DFT results

At the DFT-r2SCAN level, an O vacancy in amorphous In-Zn oxide (In:Zn = 5:1) (Fermi level at the conduction band minimum, against ½O2) (remark: a learned potential made the glass; not checked against measurements) shows a standard deviation of the formation energy over sites, charge state +2 of 0.55 eV.
At the DFT-r2SCAN level, a scandium–nitrogen defect pair (Sc_Zr–N_O) in monoclinic ZrO2 (P21/c, no. 14) (ground-state configuration in each charge state) (remark: the supercell may bias an open shell's anisotropy; not checked against measurements) shows a minimum eigenvalue of the elastic dipole tensor P(q = +1), electron chemical potential at the VBM (positive for a defect that expands the host) of -0.7 eV, an elastic dipole tensor, middle principal component, q = +1, E_F at VBM, positive if the defect expands the lattice of 0.5 eV and an elastic dipole tensor, max. principal value (q = +1, E_F at VBM, > 0 for expansion) of 6.4 eV.
According to r²SCAN-D4/SMD//B3LYP-D4, the aqueous cleavage of the Si-Si bond of SiH(OSiH3)(SiH3)-SiH3 (a cluster model of silicon's native oxide) by acid hydrolysis with H3O⁺ (3 further explicit waters, etchant at 1 mol/L, direct path with no adduct) (remark: this method missed its lab check; probably too high, as the hydronium must stay beside the bond) has an effective activation Gibbs energy at 25 °C (maximum rise above the lowest preceding minimum, reactants included) of 156.1 kJ mol⁻¹ and a log10 of the Eyring rate constant per bond (s⁻¹) at 25 °C and 1 M etchant of -14.6.
According to DFT-r2SCAN, an In atom (bonded to 5 O and 1 H; to 5 O without the defect; 1.88 Å from the defect) at an O vacancy holding one H (charge -1; as H on metal; the missing O was bonded to 1 In and 2 Zn; nearest metals Zn at 1.6 Å, Zn at 1.8 Å, In at 1.8 Å, In at 2.8 Å and Zn at 2.8 Å) in In-Ga-Zn oxide (amorphous, 1:1:4 metal atomic ratio) (remark: such values missed their lab check, which had only other elements; a learned potential made the glass; metals trap two of the electrons, and in HSE06 such forms are almost never as stable as charge +1) has a ¹¹⁵In nuclear quadrupole coupling constant (C_Q) of 246 MHz and an electric field gradient asymmetry parameter of 0.66.
At the DFT-r2SCAN level, chlorine at the carbon position (Cl_C) in 4H-SiC (polytype 4H, h site of the C sublattice, defect charge -1) shows a minimum principal value of the onsite force-constant tensor Φ_ii of the chlorine atom of 7.1 eV/Å², an intermediate principal value of the onsite force-constant tensor Φ_ii of the chlorine atom of 11.9 eV/Å² and an on-site force constant of Cl along the stiffest direction of 12.9 eV/Å².
At the r²SCAN+rVV10 level, the band of the wag of NH2 bonded to N and Ru (mixed with the N-N stretch of NH2 bonded to N and Ru; skeletal bend at Ru bonded to two N and two O; one mode per cell) at the reacting site after the step O-Ru(EtCp)* + N2H4 → O-Ru(NHNH2)* + EtCpH (earlier: Ru(EtCp)(dmpd) binds at O-H and loses dmpd as Hdmpd; dmpd = 2,4-dimethylpentadienyl) on α-cristobalite SiO2(101) with 4.9 single silanols per nm² (1.6 nm² cell) (remark: such values missed their lab check in r2SCAN+rVV10; the product may have lower forms) shows a harmonic frequency ω of 1067 cm⁻¹.
According to r²SCAN+rVV10, a surface Hf atom (bonded to 4 F and 4 O; 2.2 Å below the adsorbate-free surface's top heavy atom) beside intact adsorbed SiHMe3 on fluorinated monoclinic HfO2(-111), with 18.3 F per nm² (coverage 0.76 per nm²) (remark: the surface is metastable, as it has a lower form; a bond of the surface opens) has a shortest Hf–F bond length of 1.90 Å, a length of the longest hafnium–fluorine bond of 2.22 Å, a shortest Hf–O bond length of 2.10 Å and a length of the longest hafnium–oxygen bond of 2.42 Å.
At the PBEsol on rescaled r²SCAN geometries level, the Mn-N pair (Mn on Cu's site and interstitial N) in tetragonal Al2Cu (I4/mcm, no. 140) (θ phase, supercell of 96 sites, pair separation 3.87 Å, 1 common host neighbour, N coordinated by 4 Al) (remark: not checked against measurements; the functionals find different magnetic states; may not be converged with the k-mesh) shows a binding energy E_b (positive values indicate an attractive interaction) of 0.055 eV.
According to optB88-vdW//rev-vdW-DF2, the reaction Al(N(CH3)2)(MeCp)* → Al(N(CH3)2)* + (MeCp)* on Al-terminated D023-ZrAl3(110) (remark: the same calculation in rev-vdW-DF2 missed its lab check) has a forward activation barrier from the adsorbed reactant of 0.61 eV.
According to DFT-PBEsol, the band of the skeletal bend at C bonded to Mo and O (mixed with the skeletal bend at Mo bonded to three Al and five C; the 4th highest in wavenumber of 4 such; one mode per cell) at the reacting site after the step Mo(CO)6 → Mo(CO)5* + CO* on Al(111) (clean) (cell covering 1.1 square nanometres) (remark: such values missed their lab check in r2SCAN+rVV10; the product may have lower forms) has a harmonic frequency ω of 337 cm⁻¹.
At the LAK on r²SCAN geometries level, a Ga atom (bonded to 5 O; 3.71 Å from the defect) at interstitial H (charge -1; as a hydroxyl; nearest metals Zn at 2.5 Å, Ga at 2.5 Å, Zn at 2.6 Å, Ga at 2.7 Å and Zn at 2.8 Å) in amorphous gallium-zinc oxide (1:2 Ga:Zn) (remark: such values missed their lab check; a learned potential made the glass; it may ionize in a larger cell; metals trap two of the electrons, and in HSE06 such forms are almost never as stable as charge +1; the sign means little, as η is near 1) shows a C_Q(⁷¹Ga) of 29.1 MHz.
At the DFT-r2SCAN level, an O atom (bonded to 2 In and 1 Zn; 2.55 Å from the defect) at an O vacancy holding two H (charge 0; as two H on metals; the missing O was bonded to 3 In and 1 Zn; nearest metals In at 2.0 Å, In at 2.1 Å, In at 2.4 Å, Zn at 2.7 Å and In at 3.3 Å) in amorphous indium-zinc oxide (2:1 In:Zn) (remark: such values missed their lab check; a learned potential made the glass) shows a ¹⁷O QCC (C_Q) of 5.26 MHz and an electric field gradient asymmetry parameter of 0.18.
At the DFT-HSE06 level, boron at the germanium position (B_Ge) in alpha-quartz GeO2 (total magnetic moment 2 μB for q = +1 and 1 μB for q = 0, metastable configuration at q = +1) (remark: the same atoms are lower as another defect; from an extrapolated curve; such barriers missed their lab check, and real ones can be far lower) shows a classical activation energy for electron capture at charge +1, from the CC diagram of 2.07 eV, an E_b,p (classical, CC diagram, q = 0 before capture) of 0.14 eV and a non-radiative hole-capture barrier by Marcus theory, starting from charge state 0 of 0.17 eV.
According to DFT-r2SCAN, C on Ga's site at the Ga core of the Lomer edge dislocation in cubic GaAs (F-43m, no. 216) (Burgers vector 1/2⟨110⟩, line along ⟨110⟩, glide plane (001), core structure: 5/7 ring, one defect per 16.0 Å of line) (remark: the crystal between the cell's cores is strongly sheared) has a distance between carbon and its closest atom in the bulk, charge +1 of 2.11 Å and a Lowdin charge of C, bulk defect in charge state +1 of -0.46 e.
According to DFT-r2SCAN, cubic InAs (F-43m, no. 216) (under uniaxial compression along [111], all other stress components relaxed) has a bond distance r_In–As (bond stretched most by the load, compressive strain 10%) of 2.634 Å, a bond distance r_In–As (bond stretched most by the load, compressive strain 12%) of 2.636 Å, a bond distance r_In–As (bond stretched most by the load, compressive strain 14%) of 2.639 Å, a bond distance r_In–As (bond stretched most by the load, compressive strain 16%) of 2.645 Å and a bond distance r_In–As (bond stretched most by the load, compressive strain 18%) of 2.650 Å.
According to r²SCAN+rVV10, the reaction Sn* + 4 F* + 3 Htfac(g) → Sn vacancy + SnF(tfac)3(g) + 3 HF(g) (tfac = trifluoroacetylacetonate) at a top Sn atom (originally bonded to 5 O and 1 F) on fluorinated (110) surface of rutile SnO2 bearing 9.3 F atoms per nm² (simulation cell with a 1.29 nm² cross-section parallel to the surface) (remark: this method missed its lab check on which materials etch; sensitive to the slab's thickness) has an energy change of the overall reaction per etched atom of 5.51 eV.
According to r²SCAN+rVV10//rev-vdW-DF2, CH3CH2OH* → CH2CH2OH* + H* on Mo(110) precovered with 10.7 CO/nm² (1.12 nm² of surface per periodic cell) (remark: the same calculation in rev-vdW-DF2 missed its lab check on clean surfaces' barriers; the barrier may be too high, as the path starts above the reactants' lowest state) has a forward activation barrier from the adsorbed reactant of 1.07 eV, a reverse activation energy relative to the separately adsorbed products of 1.02 eV, an apparent activation barrier, referenced to the gas-phase reactant of 0.35 eV and a ΔE_TS relative to the clean surface (gas-phase reference for both) of 0.79 eV.
According to collision theory for hard spheres 5 Å across, gas-phase ligand exchange between VOCl3 and AlH(CH3)2 to form VH(O)Cl2 and Al(CH3)2Cl (remark: not checked against measurements; no saddle was found, and the real rate may be far lower) has an upper bound on log10 k_HPL at 100 °C (k in cm³/molecule/s) of -9.5, an upper bound on log10 k_HPL at 200 °C (k in cm³/molecule/s) of -9.4, an upper bound on log10 k_HPL at 300 °C (k in cm³/molecule/s) of -9.4 and an upper bound on log10 k_HPL at 400 °C (k in cm³/molecule/s) of -9.3.
According to LAK on r²SCAN geometries, an In atom (bonded to 5 O; 3.22 Å from the defect) at an O vacancy with one H 3.6 Å away (charge -1; as H on metal; the missing O was bonded to 2 In and 1 Ga; the metals nearest to the vacant site are Zn at 1.5 Å, In at 1.9 Å, Zn at 2.1 Å, Zn at 2.6 Å and Ga at 3.0 Å) in melt-quenched amorphous InGaZnO4 (quench rate 270 K/ps) (remark: such values missed their lab check, which had only other elements; a learned potential made the glass; metals trap two of the electrons, and in HSE06 such forms are almost never as stable as charge +1; includes a lasting rearrangement of the glass) has a ¹¹⁵In nuclear quadrupole coupling constant (C_Q) of 171 MHz.
At the r²SCAN-D4/SMD//B3LYP-D4 level, the breaking of the Sn-O bond in a cluster model of SnO2, Sn(OH)3-OSn(OH)3, on reaction with F⁻ in the aqueous phase (1 M etchant, 6 more waters treated explicitly, bond from the metal to the incoming group forms first) (remark: this method missed its lab check; rough, as its top isn't a saddle; the metal has fewer neighbors than in many solids, so may react far more easily than its film; the metal may hold too few waters; ωB97M-V's barriers on metals are below measured ones; forms with a further bridge, which can be much lower, were left out) shows an effective activation Gibbs energy at 25 °C (maximum rise above the lowest preceding minimum, reactants included) of 49.2 kJ mol⁻¹ and a log10 of the Eyring rate constant per bond (s⁻¹) at 25 °C and 1 M etchant of 4.2.
According to r²SCAN molecular dynamics, one impact of a neutral 75 eV Ar atom on F-Si(100)(2×1) with one Si-F bond on each dimer atom (θ_in = 0°, aimed 0.1 Å from the topmost atom, here F, along a line 0.11 Å from F 1.5 Å above the top and 0.60 Å from Si in the top level, surface at 0 K) (remark: the slab is thin for this impact; one trajectory, not a mean) has a maximum depth d_max of Ar below the topmost host atom (negative above it) of -0.33 Å.
At the DFT-r2SCAN level, AlSb (F-43m) with Be on 1.56% of the Al sites (2.7×10²⁰ cm⁻³) (periodic array of neutral dopants, at the undoped r2SCAN+rVV10 lattice, no spin-orbit coupling) (remark: the same calculation in HSE06 missed its lab check) shows a hole effective mass from the plasma frequency of 0.404 mₑ and an ω_p (unscreened) of 0.956 eV.
According to rev-vdW-DF2, the elementary step CH3CHCHC(CH3)O* + * → CH3CCHC(CH3)O* + H* on NiAl(100) with Al termination has a length of the breaking C-H bond in the transition state of 1.74 Å, a magnitude of the TS imaginary frequency with the slab atoms held fixed of 728 cm⁻¹, a net QTAIM charge on the adsorbate in the transition state of -1.76 e and a ZPE correction to E_a,fwd of -0.17 eV.
According to PBE0-D3(BJ) on r²SCAN+rVV10 geometries, one NH3 molecule in organosilicate glass (SiCOH) with one methyl group to three Si (modelled as Si30C10O55H30) (at one cell's bottleneck, centred 1.11 Å from the nearest atom of the undisturbed glass, closest contact H to H 2.08 Å) (remark: not checked against measurements; the glass is a bond-switching model; a lower path may be missing; the top is approximate, as no saddle converged) has a bottleneck energy of the easiest permeation path through the glass, relative to the permeant in vacuum of 0.32 eV and an E_a for diffusion (highest transition state on the easiest route through the glass vs. the most stable site) of 0.82 eV.